compound & symmetry & system & method & result \\
\hline
AcHgO6I & P312 & - & PBEsol & computed maximum gap around the Fermi energy 1.471 eV; computed E$_{gap}$ (HOMO-LUMO) 1.471 eV \\
In$_4$Ga$_2$P$_5$As & #8 & - & r2SCAN & computed maximum gap around the Fermi energy 1.054 eV; computed E$_{gap}$ (HOMO-LUMO) 1.054 eV \\
MnCr2TiSe6 & R3 & - & HSE06 & computed maximum gap around the Fermi energy 0.523 eV; computed E$_{gap}$ (HOMO-LUMO) 0.523 eV; largest local magnetic moment (spin contribution) 4.393 μB \\
Hf$_4$ZrS$_5$Se$_5$ & #156 & - & HSEsol & computed maximum gap around the Fermi energy 0.887 eV; computed E$_{gap}$ (HOMO-LUMO) 0.887 eV \\
Sn$_2$GeS$_3$Se$_3$ & #156 & Br$_{S}$ (site 2 of 3), 1-in-12 replacement & r2SCAN+rVV10 & computed maximum gap around the Fermi energy 0.562 eV; computed E$_{gap}$ (HOMO-LUMO) 0.000 eV \\
Mo$_2$SSe$_2$Te & - & Sb$_{Te}$ in a sheet, Sb doping level: 25% & N12-SX & computed maximum gap around the Fermi energy 1.016 eV; computed E$_{gap}$ (HOMO-LUMO) 0.725 eV; total spin magnetic moment of the cell 1 μB; largest local magnetic moment (spin contribution) 0.277 μB \\
RbKAuP & #40 & As$_{P}$, 1-in-8 replacement & LC-ωPBE & computed maximum gap around the Fermi energy 5.448 eV; computed E$_{gap}$ (HOMO-LUMO) 5.448 eV \\
Ga2Al2NP3 & P1 & neutral Ga-on-P antisite (site 3 of 3), 32-atom cell & HISS & computed maximum gap around the Fermi energy 0.516 eV; computed E$_{gap}$ (HOMO-LUMO) 0.516 eV \\